formula & symmetry & system & theory & remark & static dielectric constant & measured \\
\hline
SrCa3S4 & Cmmm, #65 & - & r2SCAN+D3(BJ)-ATM & - & 10.7 & - \\
Mg3Zn3S2Te3Se & Cm, #8 & -1% uniaxial strain parallel to [010] & r2SCAN meta-GGA & - & 8.6 & - \\
Cu2MgSiSeSTe2 & Cm, #8 & - & DFT (PBEsol) & doubtful & 12.0 & - \\
silver gallium disulfide & R-3m, #166 & - & DFT (PBEsol) & doubtful & 13.3 & AgGaS2 (chalcopyrite, I-42d): static permittivity = 8.37 \\